Task: estimate the EAM (force field) result for the (100) surface of TaW in C2/m (16.0 Å film).
Answer: E$_{surf}$ 2.66 J/m²

Q: What does PET-OMat-S (machine-learned potential) give for rock-salt YSb (110) (t$_{film}$ = 8.7 Å)?
A: The E$_{surf}$ is 0.99 J/m².

Task: estimate the PBEsol+D3(BJ) result for BeZn$_{2}$SSe$_{2}$ (11-20) in P3m1, trigonal (t$_{film}$ = 7.6 Å) (remark: doubtful: it includes the strain energy of another functional's geometry).
Answer: E$_{surf}$ 0.58 J/m²

Q: What does PBEsol give for the (001) facet of wilkmanite (Ni$_{3}$Se$_{4}$) in C2/m, monoclinic (t$_{film}$ = 10.5 Å)?
A: The E$_{surf}$ is 1.03 J/m².

Q: What does PET-OMat-S (machine-learned potential) give for ordered W$_{0.5}$Mo$_{0.5}$ (001) in Imma, orthorhombic (t$_{film}$ = 17.8 Å)?
A: The E$_{surf}$ is 3.00 J/m².

Q: What does PBE give for TiIrO$_{4}$ (010) in Cmmm, orthorhombic (t$_{film}$ = 6.4 Å) (remark: doubtful: it includes the strain energy of another functional's geometry)?
A: The E$_{surf}$ is 0.83 J/m².

Q: What does PET-OMat-S (machine-learned potential) give for cubic NiAs$_{2}$ (001) (t$_{film}$ = 5.8 Å)?
A: The E$_{surf}$ is 0.67 J/m².

Q: What does LDA give for MoP (11-20) in P-6m2, hexagonal (t$_{film}$ = 11.2 Å) (remark: doubtful: it includes the strain energy of another functional's geometry)?
A: The E$_{surf}$ is 2.82 J/m².

Task: estimate the PBE result for ordered Hf$_{0.5}$Ti$_{0.5}$Si (100) in Pmn2$_{1}$, orthorhombic (t$_{film}$ = 3.7 Å) (remark: doubtful: it includes the strain energy of another functional's geometry).
Answer: E$_{surf}$ 1.90 J/m²

Q: What does r2SCAN give for the (110) surface of Li3Ag2 in P4/mmm (4.5 Å film) (remark: doubtful: it includes the strain energy of another functional's geometry)?
A: The E$_{surf}$ is 0.62 J/m².

Q: What does r2SCAN give for TaMoN$_{2}$ (11-20) in P3m1, trigonal (t$_{film}$ = 7.7 Å) (remark: doubtful: it includes the strain energy of another functional's geometry)?
A: The E$_{surf}$ is 1.14 J/m².

Task: estimate the PBE result for GaSb (100) in I-4m2, tetragonal (t$_{film}$ = 8.2 Å).
Answer: E$_{surf}$ 0.40 J/m²